When orthorhombic silicon diarsenide is calculated with r2SCAN+rVV10, the lattice thermal conductivity in its best direction at 300 K by the Boltzmann equation in r2SCAN is 42.77 W/(m K).
When the (001) surface of PtVB5As2P4O26 (P2) is calculated with DFT (r2SCAN), the surface energy is 0.74 J/m2.
We ran DFT (r2SCAN) on the (21-34) surface of indium aluminum oxide In3AlO6 (R-3) and found that its ionization energy is 5.56 eV.
When FeSb2O(CO2)F11 (P1) (element: O) is calculated with HSE06, with a core hole and no reference, the mean O 1s binding energy with a core hole in HSE06 is 528.50 eV.
We ran DFT (r2SCAN) on La2RhIrO6 (C2/m) and found that its bulk modulus is 199 GPa.
We ran DFT (r2SCAN) on the (0001) surface of Hf2ZrN4 (R-3m) and found that its ionization energy is 6.23 eV.
When TaC (tantalum monocarbide) (P63/mmc) is calculated with vdW-DF-cx, the net moment is 0.00 μB/atom.
We ran r2SCAN, for one domain at 0 K on Ti3NbB3O13 (R3) and found that its size of the longitudinal piezoelectric coefficient d along c is 0.5 pC/N.
When the tantalum arsenide Ta2As (Pnnm) is calculated with r2SCAN+rVV10, the density is 14.36 g/cm³, the energy above competing phases is 3 meV/atom, the cohesive energy is 7.08 eV/atom and the states at Fermi level is 0.41 per eV per atom.
We ran Boltzmann equation in PET-MAD, on a structure that the potential relaxed and DFT didn't on KLaZn2As2O (P4/nmm) (temperature: 300) and found that its mean lattice thermal conductivity at 300 K by the Boltzmann equation in a learned potential is 3.26 W/(m K), its lattice thermal conductivity in its best direction at 300 K by the Boltzmann equation in a learned potential is 4.42 W/(m K), its lattice thermal conductivity in its worst direction at 300 K by the Boltzmann equation in a learned potential is 0.94 W/(m K), its ratio of the best direction's lattice thermal conductivity to the worst's at 300 K by the Boltzmann equation in a learned potential is 4.70, its mean lattice thermal conductivity with one isotope of each element at 300 K by the Boltzmann equation in a learned potential is 3.28 W/(m K) and its mean width of the phonons, as a share of their frequency, at 300 K by the Boltzmann equation in a learned potential is 2.13 %.
We ran a learned potential, harmonic, on a structure that the potential relaxed and DFT didn't on the titanium tungsten oxide TiWO5 (P4/n) and found that its lowest optical phonon at Γ (negative if imaginary) by a learned potential is 67 cm⁻¹, its highest phonon at Γ without the LO shift by a learned potential is 1006 cm⁻¹, its lowest phonon among the waves that double the cell (negative if imaginary) by a learned potential is 52 cm⁻¹, its most imaginary phonon (negative, or 0 if there is none) by a learned potential is 0 cm⁻¹, its top of the phonon spectrum by a learned potential is 1049 cm⁻¹ and its mean phonon frequency by a learned potential is 394 cm⁻¹.
When AgCu2TaTe4 (P-42m) is calculated with hybrid DFT (HSE06), the theoretical least direct gap is 2.25 eV.
When Sc2Si2Se (P-6m2) is calculated with DFT (r2SCAN), the shear modulus is 42 GPa and the Young's modulus is 109 GPa.
When 3R-cuprous aluminate (temperature: 300) is calculated with Boltzmann equation in r2SCAN, the mean width of the phonons, as a share of their frequency, at 300 K by the Boltzmann equation in r2SCAN is 2.04 % and the share of the lattice thermal conductivity that is tunnelling between modes at 300 K by the Boltzmann equation in r2SCAN is 0.25 %.
When ScGe2SbSe5 (P3m1) is calculated with r2SCAN+rVV10, the energy of formation is -0.68 eV/atom.
We ran ensemble Monte Carlo (on r2SCAN's valleys corrected by HSE06) on MgCd2In2As2Se2S (Imm2) (bands: hse06, direction: fastest, kelvin: 300, field: 100, length: 50) and found that its maximum drift velocity of electrons is 2.25 10⁷ cm/s, its field at which electrons reach 90% of their maximum velocity is 13 kV/cm, its field at the electrons' peak velocity is 18 kV/cm, its fall of the electrons' velocity between the field of its maximum and twice that field is 31 %, its mean velocity of electrons over their first 50 nm at 100 kV/cm is 4.62 10⁷ cm/s and its electron mobility along the field by Monte Carlo is 2000 cm²/(V s).